First-principles data

the gas-phase dissociative electron attachment e⁻ + YBr2 → YBr⁻ + Br | r2SCAN-D4//ωB97X-D3(BJ) (remark: not checked against measurements) | thermochemical threshold energy at 0 K 3.67 eV
antipolar orthorhombic (Pbca) ZrO2 with Ce on 6.25% of the cation sites, stress-free, one quasi-random Zr30Ce2O64 cell | PBEsol | shortest edge of the pseudocubic cell 5.051 Å | middle edge of the pseudocubic cell 5.097 Å | longest edge of the pseudocubic cell 5.264 Å
Si2CN4 (Aea2), Mg on Si's site | r2SCAN with HSE06 band edges + a polaron self-interaction correction (remark: the host's gap may be too narrow) | transition level above valence band (-1/-2) 2.34 eV | transition level below conduction band (-1/-2) 3.43 eV
monoclinic HfO2, mercury incorporated on the hafnium sublattice (Hg_Hf), total spin moment of 0 μB in the 0 charge state and 1 μB in the -1 charge state | r2SCAN | mass-weighted displacement ΔQ between the charge states (0/-1) 6.06 amu^½ Å | largest displacement of an atom between the charge states (0/-1) 0.87 Å